Simulation summary

monoclinic hafnium(IV) oxide (P21/c), P substitutional on O (P_O), charge +1, on the O site with 3 Hf at 2.04 to 2.14 Å, atom: O with 1 P at 1.78 Å and 3 Hf at 2.11 to 2.23 Å, 1.8 Å from the defect by r2SCAN ΔSCF (remark: such values missed their lab check) -> core-level O 1s binding-energy shift (relative to the same site in the perfect crystal) 1.58 eV, core-level O 1s binding-energy shift (relative to the mean over O's sites in the perfect crystal) 1.34 eV, initial-state part of the O 1s shift (relative to the same site in the perfect crystal) 1.75 eV, final-state (screening) part of the O 1s shift (relative to the same site in the perfect crystal) -0.17 eV